At the r2SCAN level, an interstitial H atom (Hᵢ) in Mg₂Hg (Pnma) shows a H binding energy (one added atom) of -0.56 eV, a ΔV_rel(H_i) of 7.6 Å³ and a change in total magnetic moment of the cell on adding one H atom of 0.00 Bohr magnetons.
According to r2SCAN, interstitial H in PdGe64 (R-3m) has a H binding energy (one added atom) of -1.11 eV, a ΔV_rel(H_i) of 2.2 Å³ and a change in total magnetic moment of the cell on adding one H atom of 0.53 Bohr magnetons.
According to r2SCAN, interstitial H in BaMg5Tl2 (Immm) (remark: in a cell of 16 atoms) has a H binding energy (one added atom) of 0.34 eV and a ΔV_rel(H_i) of 0.7 Å³.
At the r2SCAN level, an interstitial H atom (Hᵢ) in LaPd₂Ga₂ (P4/nmm) shows a H binding energy (one added atom) of 0.00 eV, a ΔV_rel(H_i) of 2.7 Å³ and a change in total magnetic moment of the cell on adding one H atom of 0.00 Bohr magnetons.
At the r2SCAN level, an interstitial H atom (Hᵢ) in Ho₂CoAl₈ (P4/mmm) (remark: in a cell of 22 atoms) shows a H binding energy (one added atom) of -0.29 eV and a ΔV_rel(H_i) of 2.2 Å³.
At the r2SCAN level, an interstitial H atom (Hᵢ) in HfTi₃N₄ (Pm-3m) shows a H binding energy (one added atom) of -1.89 eV, a ΔV_rel(H_i) of 4.9 Å³ and a change in total magnetic moment of the cell on adding one H atom of 0.00 Bohr magnetons.
At the r2SCAN level, an interstitial H atom (Hᵢ) in V₆CrGe (Pm-3) shows a H binding energy (one added atom) of 0.19 eV, a ΔV_rel(H_i) of 2.4 Å³ and a change in total magnetic moment of the cell on adding one H atom of 0.46 Bohr magnetons.
According to r2SCAN, interstitial H in FeAl6 (Cmcm) has a H binding energy (one added atom) of -0.57 eV, a ΔV_rel(H_i) of 2.4 Å³ and a change in total magnetic moment of the cell on adding one H atom of 0.00 Bohr magnetons.